First-principles data

| crystal | symmetry | system | method | remark | result | experiment |
|---|---|---|---|---|---|---|
| Hf2Pd | I4/mmm | - | PBEsol | - | electronic DOS in a window of about ±0.2 eV centered on the Fermi energy 0.599 states/eV per atom; mean magnitude of the group velocity on the Fermi surface 4.867 10⁵ m/s; Drude ħω_p (rms average over x, y and z) 4.721 eV; bare in-plane plasma frequency ωp,ab 4.774 eV; Drude plasma frequency for light polarized along c 4.613 eV; orientationally averaged ρλ figure of merit 12.18 10⁻¹⁶ Ω m² | - |
| B2 nickel monoaluminide | Pm-3m | at 5 GPa | r2SCAN | - | electronic DOS in a window of about ±0.2 eV centered on the Fermi energy 0.390 states/eV per atom; mean magnitude of the group velocity on the Fermi surface 7.661 10⁵ m/s | - |
| InGaTe2 | P4/mmm | - | PBE | doubtful | electronic DOS in a window of about ±0.2 eV centered on the Fermi energy 0.482 states/eV per atom; mean magnitude of the group velocity on the Fermi surface 7.655 10⁵ m/s | - |
| rock-salt tantalum monocarbide | Fm-3m | at 16 GPa | LDA | - | electronic DOS in a window of about ±0.2 eV centered on the Fermi energy 0.295 states/eV per atom; mean magnitude of the group velocity on the Fermi surface 9.957 10⁵ m/s | - |
| TiW7 | Im-3m | - | r2SCAN | doubtful | electronic DOS in a window of about ±0.2 eV centered on the Fermi energy 0.361 states/eV per atom | - |
| MgCu2-type ZrZn2 | - | -1% uniaxial strain along [001] | WC | - | electronic DOS in a window of about ±0.2 eV centered on the Fermi energy 1.226 states/eV per atom | - |
| alpha-Sn | Fd-3m | - | PBE | - | electronic DOS in a window of about ±0.2 eV centered on the Fermi energy 0.063 states/eV per atom | - |
| lanthanum monoselenide | Fm-3m | on the lattice of LaTe | LDA (VWN) | - | electronic DOS in a window of about ±0.2 eV centered on the Fermi energy 0.811 states/eV per atom; mean magnitude of the group velocity on the Fermi surface 5.226 10⁵ m/s | - |
| rock-salt cadmium(II) oxide | - | +2.4% uniaxial strain along [111] | PBEsol | - | electronic DOS in a window of about ±0.2 eV centered on the Fermi energy 0.045 states/eV per atom; strain-induced change in total energy 3.007 meV/atom; stress along the uniaxial loading direction (positive for tension) 3.181 GPa | - |
| NbSiC2 | P-4m2 | - | rSCAN | - | electronic DOS in a window of about ±0.2 eV centered on the Fermi energy 0.663 states/eV per atom; mean magnitude of the group velocity on the Fermi surface 3.356 10⁵ m/s | - |
| alpha-NiS | P63/mmc | - | PBE | - | electronic DOS in a window of about ±0.2 eV centered on the Fermi energy 0.687 states/eV per atom; mean magnitude of the group velocity on the Fermi surface 3.221 10⁵ m/s | - |
| YPb3 | Pm-3m | on the lattice of YIn3 | PBE+SOC | doubtful | electronic DOS in a window of about ±0.2 eV centered on the Fermi energy 0.479 states/eV per atom; mean magnitude of the group velocity on the Fermi surface 5.852 10⁵ m/s | - |
| rock-salt zirconium mononitride | Fm-3m | - | RPBE | - | electronic DOS in a window of about ±0.2 eV centered on the Fermi energy 0.324 states/eV per atom; mean magnitude of the group velocity on the Fermi surface 10.45 10⁵ m/s | - |
| NbAl2 | P6/mmm | - | PBE | - | electronic DOS in a window of about ±0.2 eV centered on the Fermi energy 0.629 states/eV per atom; mean magnitude of the group velocity on the Fermi surface 4.122 10⁵ m/s | - |
| TaNb | Pm-3m | - | PBEsol | - | electronic DOS in a window of about ±0.2 eV centered on the Fermi energy 1.447 states/eV per atom; mean magnitude of the group velocity on the Fermi surface 5.438 10⁵ m/s; modulus of rigidity (Hill average) 51.51 GPa; isotropic Young's modulus in the Voigt–Reuss–Hill (VRH) scheme 142.0 GPa; elastic constant C11 273.4 GPa; elastic constant C12 155.2 GPa | - |
| TiTaW2 | Cmm2 | - | PBEsol+SOC | - | electronic DOS in a window of about ±0.2 eV centered on the Fermi energy 1.099 states/eV per atom; mean magnitude of the group velocity on the Fermi surface 3.571 10⁵ m/s | - |
| LiTlGe | F-43m | - | LDA | - | electronic DOS in a window of about ±0.2 eV centered on the Fermi energy 0.114 states/eV per atom | - |
| tetragonal titanium dihydride | - | at 3 GPa | PBEsol | - | electronic DOS in a window of about ±0.2 eV centered on the Fermi energy 0.354 states/eV per atom; modulus of rigidity (Hill average) 29.26 GPa; isotropic Young's modulus in the Voigt–Reuss–Hill (VRH) scheme 82.80 GPa; elastic constant C11 256.6 GPa; elastic constant C12 117.9 GPa; elastic constant C13 135.8 GPa | - |
| C54 titanium disilicide | - | -0.75% uniaxial strain along [010] | WC | - | electronic DOS in a window of about ±0.2 eV centered on the Fermi energy 0.362 states/eV per atom | - |
| fcc copper | - | - | rev-vdW-DF2 | - | electronic DOS in a window of about ±0.2 eV centered on the Fermi energy 0.296 states/eV per atom; mean magnitude of the group velocity on the Fermi surface 11.21 10⁵ m/s; modulus of rigidity (Hill average) 49.15 GPa; isotropic Young's modulus in the Voigt–Reuss–Hill (VRH) scheme 131.9 GPa; elastic constant C11 173.5 GPa; elastic constant C12 122.2 GPa | shear modulus 48 GPa (polycrystal, 293 K), Young's modulus 129.8 GPa (298 K, OFHC grade), C11 170.2 GPa (single crystal), C12 121.4 GPa (cubic, single crystal, 298 K) |
| sodium auride | Fd-3m | - | PBE | - | electronic DOS in a window of about ±0.2 eV centered on the Fermi energy 0.310 states/eV per atom; mean magnitude of the group velocity on the Fermi surface 7.515 10⁵ m/s | - |
| α-Ti | P63/mmc | -0.8% biaxial strain in the (0001) plane | WC | - | electronic DOS in a window of about ±0.2 eV centered on the Fermi energy 1.055 states/eV per atom; mean magnitude of the group velocity on the Fermi surface 2.781 10⁵ m/s; strain-induced change in total energy 1.242 meV/atom; average in-plane normal stress (+ tensile, − compressive) -1.597 GPa | - |
| Mo2CSi | Pmm2 | - | PBEsol | - | electronic DOS in a window of about ±0.2 eV centered on the Fermi energy 0.482 states/eV per atom; mean magnitude of the group velocity on the Fermi surface 4.056 10⁵ m/s; modulus of rigidity (Hill average) 95.54 GPa; isotropic Young's modulus in the Voigt–Reuss–Hill (VRH) scheme 254.4 GPa; Drude ħω_p (rms average over x, y and z) 4.454 eV; orientationally averaged ρλ figure of merit 12.05 10⁻¹⁶ Ω m² | - |
| NbIr | Pmma | - | PBEsol | - | electronic DOS in a window of about ±0.2 eV centered on the Fermi energy 0.966 states/eV per atom; mean magnitude of the group velocity on the Fermi surface 4.235 10⁵ m/s; Drude ħω_p (rms average over x, y and z) 6.449 eV; orientationally averaged ρλ figure of merit 6.826 10⁻¹⁶ Ω m² | - |